Calculated properties

At the PBEsol on rescaled r2SCAN geometries level, a free-standing 3.04 nm thick (110) film of NiAl (Pm-3m) (15 atomic layers, 300 K, current along [001]) (remark: not checked against measurements) shows a ballistic conductance normalised to width of 37.5 G₀/nm, a ballistic conductance per unit area of 0.957 ×10¹⁵ S/m², a ratio of ballistic conductance per cross-sectional area to that of the bulk of 0.962 and a (σ/τ)/(σ/τ)_bulk at equal constant τ of 0.850. At the r2SCAN meta-GGA level, a free-standing (0001) slab, 0.8 nm thick, of hexagonal molybdenum monophosphide (MoP) (No. 187) (5 atomic layers, both faces Mo-terminated, with 5.5 H atoms/nm² adsorbed in an ordered layer on the top face, 300 K, current along [1-100]) (remark: not checked against measurements; magnetic here, unlike the bulk, perhaps spuriously; functionals differ widely on its moments) shows a ballistic conductance per unit width at E − EF = -0.2 eV of 7.79 G₀/nm, a ballistic conductance per unit width at E − EF = -0.1 eV of 6.48 G₀/nm, a ballistic conductance per unit width at E − EF = +0.1 eV of 6.65 G₀/nm and a ballistic conductance per unit width at E − EF = +0.2 eV of 6.23 G₀/nm.